When Sr4CaCdO6 (space group C2/m) is calculated with AM05, the electron effective mass is 0.38 m₀.